Q: What does HSE06 give for Al on Si's site next to F on O's site in ZrSiO4 (space group I41/amd) (charge -1, spin 1/2, about Cs symmetry, nucleus: Si with 4 O at 1.61 to 1.63 Å, 3.67 Å from the atom with the most spin, mean of 2 alike)?
A: The Voronoi atomic spin population ρ is 0.005 electrons, the PAW-sphere p spin population of the atom is 0.002 electrons and the integrated d spin density inside the atomic PAW sphere is 0.002 electrons.

Task: estimate the r²SCAN+rVV10 result for the etch step CH3F(g) → CH (on 2 Al and 2 Ru) + F (on 1 Al) + 2 H (each on 1 Al and 2 Ru) (CH3F breaking its C-F bond) on (110)-oriented RuAl with a clean surface (1.00 nm² supercell) (remark: r2SCAN+rVV10's magnetism here may be an artefact).
Answer: zero-point correction to the adsorption energy before reaction 0.03 eV and ZPE correction to the reaction energy (separated reactants → product) -0.32 eV

Task: estimate the r2SCAN result for polar orthorhombic (Pca21) Hf0.5Zr0.5O2 with Be on 3.12% of the cation sites and compensating vacancies on 1.56% of the O sites ((111) film at +2% biaxial strain, one quasi-random Zr16Hf15BeO63 cell, uniform polarization reversal with the polar and spacer layers swapping roles) (remark: not checked against measurements).
Answer: energy difference between the reversed and initial states at fixed dopant positions -0.1 meV per formula unit and half the switched polarization along c 39.4 μC cm⁻²

Q: What does r²SCAN molecular dynamics give for the recoil ejection of O from the surface of bare α-Al2O3(0001) (kick 50° from the outward normal at a random open azimuth to the O atom, which has 3 O-Al bonds to the surface and lies 0.14 Å below the highest atom, 1.37 nm² cell at 0 K, one trajectory after a recoil of 15.08 eV)?
A: The upward displacement of the O atom at 52.49 fs is 3.55 angstrom, the upward displacement of the O atom at 61.26 fs is 4.01 angstrom and the upward displacement of the O atom at 71.9 fs is 4.53 angstrom.

Task: estimate the r²SCAN+rVV10 result for a wurtzite Al₀.₆₇Sc₀.₃₃N(0001) capacitor with short-circuited Pt(111) electrodes (8 cation planes thick, ordered alloy with zigzag chains of the rarer cation, fcc Pt strained to fit the film, abrupt single-domain model, with 1 N removed and 1 O added for each outermost cation at its top interface, polarized away from the top interface, at the interface that the polarization points toward) (remark: not checked against measurements).
Answer: film–electrode spacing, measured from the outermost cations to the first electrode plane 2.40 angstrom, buckling of the interfacial electrode plane 0.12 angstrom, net Bader charge on the half of the electrode adjacent to the interface -5.30 e/nm², avg. Bader charge, outermost film N -2.18 e and max. height of film N above the film's terminating cation layer -0.43 angstrom

Task: estimate the r²SCAN-D4/SMD//B3LYP-D4 result for the aqueous cleavage of the Sn-N bond of Sn(OH)3-NHSn(OH)3 (a cluster model of the oxidised surface of a nitride of Sn) by water (3 further explicit waters, in pure water, hydrolysis) (remark: this method missed its lab check; the metal has fewer neighbors than in many solids, so may react far more easily than its film; the metal may hold too few waters; ωB97M-V's barriers on metals are below measured ones; forms with a further bridge, which can be much lower, were left out).
Answer: ΔG‡ at 25 °C (maximum rise in G from the reactants or any prior minimum) 71.4 kJ/mol and log10(k_Eyring/s⁻¹) per bond at 25 °C in pure water 0.3

Task: estimate the r²SCAN on HSE06 geometries result for a gold interstitial (Auᵢ) in 4H-carborundum (space group P6₃mc, #186) (4H polytype, charge 0, spin 1/2, about C1 symmetry, nucleus: C with 4 Si at 1.83 to 1.90 Å, 1.83 Å from the atom with the most spin) (remark: this charge is never the stable one).
Answer: Voronoi atomic spin population ρ 0.045 electrons

Q: What does r2SCAN give for Cr at the Σ13 (510)[001] STGB in bcc Mo (solute on the Mo site 2.2 Å away from the interface plane, boundary area of 0.76 nm² per solute atom) (remark: this method missed its lab check)?
A: The segregation energy ΔE_seg from a bulk Mo substitutional site (negative if bound) is -0.02 eV.